{"compound": "RhPd3", "space_group": "Pmmn", "method": "hybrid DFT (HSE06)", "total magnetic moment per atom [Bohr magnetons per atom]": 0.73}